Simulation summary

MgCu$_{5}$Ga$_{7}$ (space group #44) by r2SCAN => elastic constant (C11) 154 GPa, elastic constant (C12) 70.2 GPa, elastic constant (C13) 74.6 GPa, elastic constant (C22) 152 GPa, elastic constant (C23) 78.9 GPa, elastic constant (C33) 153 GPa
CuSb2 (space group Pnnm) by r2SCAN => elastic constant (C44) 19.0 GPa, elastic constant (C55) 23.4 GPa, elastic constant (C66) 29.0 GPa
SrLa$_{2}$Ag$_{3}$ (space group #123) by r2SCAN => elastic constant (C11) 64.9 GPa, elastic constant (C12) 34.3 GPa, elastic constant (C13) 33.5 GPa, elastic constant (C33) 68.3 GPa, elastic constant (C44) 19.2 GPa, elastic constant (C66) 22.2 GPa
Ag$_{3}$ZnIn$_{2}$ (space group #15) by r2SCAN => elastic constant (C46) 0.3 GPa
Fe5Ni (space group P4/mmm) by r2SCAN (remark: elastically unstable) => elastic constant (C11) 316 GPa, elastic constant (C12) 61.6 GPa, elastic constant (C13) 136 GPa, elastic constant (C33) 271 GPa, elastic constant (C44) 65.5 GPa, elastic constant (C66) -16.4 GPa
Ga$_{4}$SnO$_{8}$ (space group #12) by r2SCAN => elastic constant (C46) -14.4 GPa
FePd$_{4}$Ag (space group #47) by r2SCAN => elastic constant (C11) 215 GPa, elastic constant (C12) 158 GPa, elastic constant (C13) 109 GPa, elastic constant (C22) 195 GPa, elastic constant (C23) 156 GPa, elastic constant (C33) 226 GPa
Co$_{4}$Ni$_{7}$Pt (space group #2) by r2SCAN => elastic constant (C11) 404 GPa, elastic constant (C12) 159 GPa, elastic constant (C13) 113 GPa, elastic constant (C22) 376 GPa, elastic constant (C23) 132 GPa, elastic constant (C33) 417 GPa
SrCaLa$_{2}$Se$_{4}$ (space group #10) by r2SCAN+rVV10 => elastic constant (C46) 21.5 GPa
MnAu$_{8}$Al$_{2}$ (space group #2) by r2SCAN => elastic constant (C45) -0.9 GPa, elastic constant (C46) -4.5 GPa, elastic constant (C56) 3.4 GPa
PtAu$_{2}$Sb$_{6}$ (space group #162) by r2SCAN+rVV10 => elastic constant (C11) 139 GPa, elastic constant (C12) 73.9 GPa, elastic constant (C13) 69.4 GPa, elastic constant (C33) 111 GPa, elastic constant (C44) 39.1 GPa, elastic constant (C15) -5.0 GPa
Ag$_{4}$Al$_{3}$ (space group #71) by r2SCAN => elastic constant (C44) 65.6 GPa, elastic constant (C55) 34.8 GPa, elastic constant (C66) 45.7 GPa
SrCr(AsO$_{4}$)$_{2}$ (space group #12) by r2SCAN+U => elastic constant (C11) 108 GPa, elastic constant (C12) 50.7 GPa, elastic constant (C13) 28.5 GPa, elastic constant (C22) 215 GPa, elastic constant (C23) 55.4 GPa, elastic constant (C33) 112 GPa
NbNiAs (space group Pnma) by r2SCAN => elastic constant (C44) 94.0 GPa, elastic constant (C55) 74.9 GPa, elastic constant (C66) 86.7 GPa
Zn$_{3}$In$_{2}$O$_{6}$ (space group #1) by r2SCAN => elastic constant (C24) 0.4 GPa, elastic constant (C25) -4.3 GPa, elastic constant (C26) 0.4 GPa, elastic constant (C34) 1.0 GPa, elastic constant (C35) -2.2 GPa, elastic constant (C36) -1.2 GPa
CrNbS$_{5}$ (space group #11) by r2SCAN+rVV10 => elastic constant (C46) -10.8 GPa
Sc$_{6}$Mg$_{2}$ON (space group #225) by r2SCAN => elastic constant (C11) 167 GPa, elastic constant (C12) 55.6 GPa, elastic constant (C44) 83.9 GPa
Ba$_{3}$In$_{2}$Sb$_{4}$ (space group #58) by r2SCAN+rVV10 => elastic constant (C11) 36.4 GPa, elastic constant (C12) 20.1 GPa, elastic constant (C13) 22.0 GPa, elastic constant (C22) 64.6 GPa, elastic constant (C23) 29.6 GPa, elastic constant (C33) 65.7 GPa
LaFeC (space group #69) by r2SCAN+rVV10 => elastic constant (C11) 243 GPa, elastic constant (C12) 37.4 GPa, elastic constant (C13) 27.6 GPa, elastic constant (C22) 211 GPa, elastic constant (C23) 17.9 GPa, elastic constant (C33) 90.7 GPa
ordered Hf$_{0.2}$Zr$_{0.6}$Ti$_{0.2}$ (space group #63) by r2SCAN => elastic constant (C11) 156 GPa, elastic constant (C12) 82.1 GPa, elastic constant (C13) 62.2 GPa, elastic constant (C22) 173 GPa, elastic constant (C23) 47.0 GPa, elastic constant (C33) 197 GPa
CuBSe2 (space group C2/m) by r2SCAN => elastic constant (C46) 0.2 GPa
Pd$_{2}$PtAu (space group #166) by r2SCAN => elastic constant (C11) 271 GPa, elastic constant (C12) 151 GPa, elastic constant (C13) 152 GPa, elastic constant (C33) 281 GPa, elastic constant (C44) 42.0 GPa, elastic constant (C14) 18.3 GPa
PdAuF$_{6}$ (space group #2) by r2SCAN => elastic constant (C44) 21.4 GPa, elastic constant (C55) 24.9 GPa, elastic constant (C66) 19.2 GPa, elastic constant (C14) -9.8 GPa, elastic constant (C15) 8.5 GPa, elastic constant (C16) -3.3 GPa
Hg$_{2}$Br$_{3}$F (space group #12) by r2SCAN+rVV10 => elastic constant (C46) -2.7 GPa